Calculated properties

| formula | symmetry | case | method | remark | result |
|---|---|---|---|---|---|
| triclinic Ga2ZnS2Te2 | #1 | - | r2SCAN meta-GGA | - | calculated band gap 1.87 eV |
| hexagonal Ga2IrBa (10-10) surface | #194 | 7.4 Å slab | GGA-PBEsol | - | density of states within about 0.2 eV of the Fermi level 0.998 states/eV per atom |
| CsICl6 | R-3m | (11-20) surface, 20.0 Å film | DFT-LDA | - | surface energy 0.10 J/m² |
| orthorhombic Sn2CuNiPd4 | #47 | nickel-site zinc (ZnNi), 1 of 4 replaced | MS1 | - | density of states within about 0.4 eV of the Fermi level 0.440 states/eV per atom |
| BaLaO2I | I4mm | - | r2SCAN meta-GGA | - | shear modulus (Hill average) 18.35 GPa; Young's modulus (Hill average) 47.27 GPa; elastic constant C11 92.60 GPa; elastic constant C12 26.97 GPa; elastic constant C13 18.80 GPa; elastic constant C33 44.41 GPa |
| BaPt2P3 | P21/c | Au substituting for Pt (site 2 of 3), 1 in 8 | AM05 | - | calculated gap between filled and empty levels 0.000 eV |
| cubic Laves phase Cr2Ta | - | chromium-site cadmium (CdCr), 1 of 16 replaced | MACE-MPA-0 (machine-learned potential) | - | substitution energy 2.44 eV |
| cubic SnAuCu (110) surface | #216 | 8.6 Å slab | HSEsol | doubtful: it includes the strain energy of another functional's geometry | surface energy 0.90 J/m² |
| CrVO4-type InPO4 | Cmcm | Hg substituting for In, 1 in 8 | r2SCAN+rVV10 | - | net spin moment of the cell 1 μB; largest spin moment on one atom 0.204 μB |
| CeCu2In | Fm-3m | neutral In vacancy, 32-atom cell, from the pure elements | GGA-PBEsol | - | defect formation energy 3.15 eV |
| monoclinic VTi3HfN5 | #8 | - | HSEsol | - | density of states within about 0.4 eV of the Fermi level 0.268 states/eV per atom |
| CaSO4 | I41/a | In substituting for Ca, 1 in 8 | DFT-LDA | doubtful | net spin moment of the cell 0.056 μB; largest spin moment on one atom 0.031 μB |
| monoclinic AlGaSc2N4 | #6 | gallium-site boron (BGa), 1 of 4 replaced | HSE06 hybrid DFT | - | calculated widest gap near the Fermi level 3.511 eV; calculated gap between filled and empty levels 3.511 eV |
| tetragonal Ga4ZnCu3Ca2 | #115 | gallium-site tin (SnGa) (site 3 of 3), 1 of 16 replaced | HSE06 hybrid DFT | doubtful: the cells may differ in a second way, such as a distortion that only some of them made, so their differences needn't come from the stated change | substitution energy -0.16 eV |
| La5NS4 | I4/mmm | (110) surface, 8.6 Å film | PET-OMat-S (machine-learned potential) | - | surface energy 0.43 J/m² |
| tetragonal HgLiFrSe2 | #119 | selenium-site sulfur (SSe), 1 of 10 replaced | r2SCAN meta-GGA | - | lattice constant a 4.427 Å; lattice constant c 14.97 Å; mean distance from the doped site to its 4 nearest neighbours 2.584 Å; change in volume per atom -0.920 % |
| rhombohedral potassium hexafluoroplatinate(V) | #148 | (11-20) slab, 11.2 Å slab | GGA-PBEsol | - | work function 8.25 eV |
| Ta4Mo2ZnGa3 | Amm2 | - | PET-OMAD-S (machine-learned potential) | - | energy of formation -0.17 eV per atom |
| AuSn | Pnma | (100) surface, 8.7 Å film | GGA-PBEsol | - | mean distance to the nearest neighbour 2.752 Å; distance between the film's outermost nuclei 6.849 Å; shortest distance between two atoms 2.735 Å |
| triclinic AlGa3La3 | #2 | neutral aluminum-on-lanthanum antisite defect (AlLa) (next to 2 Al, 6 Ga and 4 La), relative to the pure elements, supercell of 28 atoms | HSE06 hybrid DFT | doubtful: it includes the strain energy of another functional's geometry | defect formation energy 1.31 eV |
| Bi3Mn2 | - | (0001)-oriented slab, ca. 9 Å thick | HSE03 | - | work function 3.82 eV |
| orthorhombic CsMnO4 | Pnma | Re substituting for Mn, 1 in 4 | HSE06 hybrid DFT | - | lattice constant a 10.17 Å; lattice constant b 6.093 Å; lattice constant c 8.154 Å; mean distance from the doped site to its 4 nearest neighbours 1.719 Å; change in volume per atom 3.222 % |
| orthorhombic CrZr2N3 (010) surface | #71 | 4.5 Å slab | r2SCAN meta-GGA | - | calculated band gap 0.00 eV |
| Mg4TiSiO8 | C2/m | neutral O vacancy (next to 3 Mg and 1 Ti), 28-atom cell | r2SCAN meta-GGA | - | mean outward shift of the defect site's first shell of neighbours -0.052 Å; largest shift of a host atom 0.201 Å |
| cubic copper palladium nitride | #221 | nitrogen-site carbon (CN), 1 of 8 replaced | r2SCAN meta-GGA | - | substitution energy 0.54 eV |
| monoclinic Zn8Mg2Se2Te5S3 | #6 | - | GGA-PBEsol | - | density 4.912 g/cm³; mean distance to the nearest neighbour 2.447 Å; lattice constant a 7.117 Å; lattice constant b 4.132 Å; lattice constant c 16.98 Å; β of the conventional cell 97.66 ° |
| tetragonal magnesium acetylide (100) surface | #136 | 7.8 Å slab | HSE06 hybrid DFT | - | calculated band gap 3.65 eV |
| trigonal MnCr2 (11-20) surface | #164 | 9.8 Å slab | r2SCAN meta-GGA | - | density of states within about 0.2 eV of the Fermi level 1.322 states/eV per atom |
| orthorhombic Sc3Te4 | #55 | neutral tellurium self-interstitial (Te_i), simulation box of 28 atoms | DFT-LDA | - | density of states within about 0.4 eV of the Fermi level 0.300 states/eV per atom |
| tetragonal TiZr7N8 | #123 | neutral hydrogen in an interstitial position (H_i), relative to the pure elements, supercell of 32 atoms | r2SCAN+SOC | - | defect formation energy 1.42 eV |
| HfZrTi2Si8 | Pmm2 | neutral Zr-on-Hf antisite, 48-atom cell, from the pure elements | PET-OMat-S (machine-learned potential) | - | defect formation energy -0.28 eV |
| L12 Ni3Mn | - | nickel-site niobium (NbNi), 1 of 24 replaced | GGA-PBEsol | doubtful | net spin moment of the cell 34.78 μB |